Q: What does WC give for ZnSrC2O6 in R-3, No. 148 (ε_biax = +1.5% in the (10-10) plane)?
A: The strain energy is 1.844 meV per atom and the mean in-plane stress (negative in compression) is 1.788 GPa.

Q: What does PET-OMat-S+D3(BJ) (machine-learned potential) give for Al6As5Sb in P3m1, No. 156 (ε_biax = -1.5% in the (0001) plane)?
A: The strain energy is 4.938 meV per atom and the mean in-plane stress (negative in compression) is -2.263 GPa.

Task: estimate the r2SCAN meta-GGA result for Al2Sr3O6 in I4/mmm, No. 139 (+1.6% biaxial strain in (001), no Poisson relaxation).
Answer: strain energy 6.626 meV per atom and mean in-plane stress (negative in compression) 5.255 GPa

Q: What does r2SCAN meta-GGA give for HfTiN2S in I4mm (+1% biaxial strain in the (001) plane, other dimensions held)?
A: The strain energy is 3.371 meV per atom and the mean in-plane stress (negative in compression) is 2.905 GPa.